formula & system & theory & As Bader charge, top atomic layer [e] & net Bader charge on the As atom in the second atomic layer [e] & net Bader charge on the As atom in the third atomic layer [e] & Bader charge of the As atom in the fourth atomic layer [e] & net Bader charge on the As atom in the sixth atomic layer [e] \\
\hline
clean AlSb (110) facet & neutral As atom on Sb's site, 1.61 nm² surface cell & r2SCAN+rVV10 & -1.89 & -2.06 & -2.04 & -2.04 & -2.04 \\